[PW6B95-D3(BJ)//ωB97X-D3(BJ)] the gas-phase protolysis HfCl4 + HN(CH3)2 → Hf(N(CH3)2)Cl3 + HCl (remark: the same calculation in ωB97M-V missed its lab check on activation energies; the saddle lies below the separated products): ΔH‡(298 K) relative to separated reactants on the singlet surface = 57.0 kJ/mol
[CCSD(T)//ωB97X-D3(BJ)] reaction of MoOCl4 with HBr to form MoOBrCl3 and HCl in the gas phase (remark: the same calculation in ωB97M-V missed its lab check on activation energies; its basis overbinds saddles with such heavy atoms, so the barrier is probably too low): ΔH‡(298 K) relative to separated reactants on the singlet surface = 32.7 kJ/mol
[PW6B95-D3(BJ)//ωB97X-D3(BJ)] homogeneous gas reaction VOCl3 + SiH2Cl2 → V(SiH2ClO)Cl4 (addition route) (remark: not checked against measurements): ΔH‡(298 K) relative to separated reactants on the singlet surface = 103.7 kJ/mol
[PBE0-D3(BJ)//ωB97X-D3(BJ)] SiF4 + Si2Cl6 → SiCl3SiF3 + SiCl3F (silylation, gas phase) (remark: not checked against measurements): ΔH‡(298 K) relative to separated reactants on the singlet surface = 293.6 kJ/mol
[PBE0-D3(BJ)//ωB97X-D3(BJ)] gas-phase protolysis Si(CH3)(N(CH3)2)(OCH3)2 + CH3OH → Si(N(CH3)2)(OCH3)3 + CH4 (remark: the same calculation in ωB97M-V missed its lab check on activation energies): ΔH‡(298 K) relative to separated reactants on the singlet surface = 155.1 kJ/mol
[ωB97M-V//ωB97X-D3(BJ)] gas-phase abstraction Ir(Me-amd)(CO)2 + NH2 → Ir(CH3NC(CH2)NCH3)(CO)2 + NH3, Me-amd: N,N'-dimethylacetamidinate (remark: this method missed its lab check on activation energies): activation enthalpy ΔH‡ at 298 K for the doublet pathway from isolated reactants = 28.5 kJ/mol
[PW6B95-D3(BJ)//ωB97X-D3(BJ)] gas-phase reaction Sc(N(CH3)2)3 + N2H4 → Sc(N(CH3)2)2(NH2NH) + HN(CH3)2 (remark: the same calculation in ωB97M-V missed its lab check on activation energies; the saddle lies below the separated products): ΔH‡(298 K) relative to separated reactants on the singlet surface = -70.1 kJ/mol
[ωB97M-V//ωB97X-D3(BJ)] gas-phase silylation Ti(N(CH3)2)2Cl2 + Si2H6 → Ti(N(CH3)2)2(SiH3)Cl + SiH3Cl (remark: not checked against measurements): ΔH‡(298 K) relative to separated reactants on the singlet surface = 159.7 kJ/mol